Calculated properties

With r²SCAN, we obtain for Ti8C4N3 (C2/m, #12) a plasma frequency anisotropy ω_p,mid/ω_p,max along the principal axes of 0.93, a fraction of incident solar radiation absorbed by a flat surface of 48 %, a T_vis (daylight, 10 nm thick film) of 34 %, a plasmonic quality factor −ε_1/ε_2 at 633 nm of 0.00, a power reflection coefficient at 633 nm of 48 % and a polarised reflectance contrast ΔR at 633 nm of 9 points. With HSE, we obtain for Ba2CaP2 (P21/c) a theoretical minimum vertical gap between the valence and conduction bands of 2.19 eV, a calculated density of 3.73 g/cm³ and an energy above the lowest-energy combination of other phases of -1 meV atom⁻¹. With r²SCAN, we obtain for Ba2TaN3 (C2/c, #15) a r²SCAN fraction of the positive part of CTE(300 K) compensated by modes with γ_i < 0 of 0.00 %, a mean linear thermal expansion coefficient at 300 K within the full quasi-harmonic approximation (r2SCAN) of 11.1 ppm/K and a relaxation strength for thermoelastic damping (TED) at 300 K from r2SCAN of 11.36 parts per thousand. With an index that was given by hand, we obtain for HfS (Fm-3m, #225) (gap: HSE06, wavelength: 365, period: 100, width: 30, height: 150) (remark: with an index that was given by hand) a WGP extinction ratio at 365 nm of 9.9 dB, a WGP transmittance at 365 nm of 53 %, a real part of the film's complex refractive index at 365 nm of 0.17 and a 365 nm k value of the film of 2.30.